{"compound": "Si(SiH3)2(OH)-SiH3 + HO2⁻ reaction in water (Si–Si bond oxidation, silicon cluster model)", "system": "1 further explicit water, etchant at 1 mol/L, multistep oxidation", "method": "B3LYP-D4/C-PCM", "remark": "this method missed its lab check; with so few waters the separated reactants lie too high, so the etchant seems too reactive", "free-energy increase ΔG at 25 °C between the two states identified by ωB97M-V as setting the barrier [kJ/mol]": 33.6}
{"compound": "Si–Si cleavage step in silicon wet etching by aqueous OH⁻ with N(CH3)4⁺ (cluster model SiH2(SiH3)-SiH3)", "system": "associative mechanism, 3 additional explicit waters, preformed etchant complex at 1 mol/L", "method": "B3LYP-D4/C-PCM", "remark": "this method missed its lab check", "free-energy increase ΔG at 25 °C between the two states identified by ωB97M-V as setting the barrier [kJ/mol]": 59.8}
{"compound": "aqueous GeH2(OH)-SGeH3 + HF reaction (Ge–S cleavage, GeS2 cluster model)", "system": "3 extra explicit H2O, [etchant] = 1 M, associative pathway", "method": "B3LYP-D4/C-PCM", "remark": "this method missed its lab check", "free-energy increase ΔG at 25 °C between the two states identified by ωB97M-V as setting the barrier [kJ/mol]": 73.8}
{"compound": "aqueous cleavage of the Si-N bond of Si(OPO(OH)2)(OH)2-NHSiH3 (a cluster model of nitride in phosphoric acid) by acid hydrolysis with H3O⁺", "system": "3 extra explicit H2O, [etchant] = 1 M, associative pathway", "method": "B3LYP-D4/C-PCM", "remark": "this method missed its lab check; ωB97M-V's Si-N barriers are far below those from measured etch rates", "free-energy increase ΔG at 25 °C between the two states identified by ωB97M-V as setting the barrier [kJ/mol]": 19.3}